formula  space group  case  method  remark  surface energy [J/m²]
ordered Sr$_{0.5}$Ca$_{0.5}$Te  P4/mmm, #123  (110) surface plane, thickness t = 12.9 Å  DFT-PBEsol  -  0.33
CoAuSi$_{2}$  Pmc2$_{1}$, #26  (110) surface plane, thickness t = 9.0 Å  SevenNet-0 (machine-learned potential)  -  0.73
Ga$_{3}$PSb$_{2}$  I$\bar{4}$m2, #119  (100) surface plane, thickness t = 6.3 Å  DFT-PBE  -  0.51
AuCuSn$_{2}$  P$\bar{3}$m1, #164  (10$\bar{1}$0) surface plane, thickness t = 7.3 Å  r2SCAN+rVV10+SOC  doubtful: it includes the strain energy of another functional's geometry  1.00
vanadium dioxide(R)  -  (100) surface plane, thickness t = 4.6 Å  DFT (LDA)  doubtful: it includes the strain energy of another functional's geometry  1.09
beta-tin nitride  -  (0001) surface plane, thickness t = 6.9 Å  DFT (LDA)  doubtful: it includes the strain energy of another functional's geometry  1.49
HfTiN  Pmn2$_{1}$, #31  (100) surface plane, thickness t = 4.7 Å  PET-MAD-S 1.6 (machine-learned potential)  -  2.63
rutile germanium dioxide  -  (100) surface plane, thickness t = 4.4 Å  DFT-PBE  doubtful: it includes the strain energy of another functional's geometry  0.82
Ir$_{3}$Rh  C2/m, #12  (010) surface plane, thickness t = 5.4 Å  DFT (LDA)  doubtful: it includes the strain energy of another functional's geometry  3.93
SrMg$_{2}$N$_{2}$  P$\bar{3}$m1, #164  (11$\bar{2}$0) surface plane, thickness t = 5.5 Å  PET-OMAD-S (machine-learned potential)  -  1.47
NiSi$_{2}$ (nickel disilicide)  Fm$\bar{3}$m, #225  (110) surface plane, thickness t = 9.6 Å  revPBE  doubtful: it includes the strain energy of another functional's geometry  1.10
Mg$_{3}$SSe$_{2}$  I$\bar{4}$m2, #119  (100) surface plane, thickness t = 6.2 Å  SevenNet-l3i5+D3(BJ) (machine-learned potential)  -  0.75
AuCu3-type YSn$_{3}$  -  (111) surface plane, thickness t = 8.1 Å  DFT (r2SCAN)  -  0.44
A-cerium(III) oxide  -  (0001) surface plane, thickness t = 5.9 Å  MACE-MPA-0 (machine-learned potential)  -  0.69
ordered Mg$_{0.5}$Cd$_{0.5}$Se  I$\bar{4}$2d, #122  (110) surface plane, thickness t = 10.6 Å  DFT-PBEsol  -  0.42
beta-copper(I) chloride  -  (11$\bar{2}$0) surface plane, thickness t = 7.7 Å  MACE-MPA-0 (machine-learned potential)  -  -0.01
C49 titanium disilicide  Cmcm, #63  (001) surface plane, thickness t = 9.0 Å  MACE-MPA-0 (machine-learned potential)  -  1.90
α-sodium cobalt oxide  -  (11$\bar{2}$0) surface plane, thickness t = 4.4 Å  PET-OMAD-S (machine-learned potential)  -  1.69
Si2CGe  Cm  (010) surface, 3.4 Å film  DFT (LDA)  doubtful: it includes the strain energy of another functional's geometry  0.99
In3P2As  I4/mmm  (100) surface, 7.8 Å film  DFT (LDA)  doubtful: it includes the strain energy of another functional's geometry  0.73
ScIn$_{3}$Te$_{4}$  I$\bar{4}$2m, #121  (100) surface plane, thickness t = 8.3 Å  DFT-PBE  doubtful: it includes the strain energy of another functional's geometry  0.06
Tl$_{2}$As$_{2}$TiS$_{6}$  P$\bar{3}$, #147  (10$\bar{1}$0) surface plane, thickness t = 5.7 Å  PW91  doubtful: it includes the strain energy of another functional's geometry  0.30
Co2Si-type dinickel germanide  -  (010) surface plane, thickness t = 5.7 Å  DFT (LDA)  doubtful: it includes the strain energy of another functional's geometry  2.00
ordered In$_{0.5}$Ga$_{0.5}$As$_{0.5}$Sb$_{0.5}$  R3m, #160  (11$\bar{2}$0) surface plane, thickness t = 6.5 Å  DFT-PBEsol  -  0.45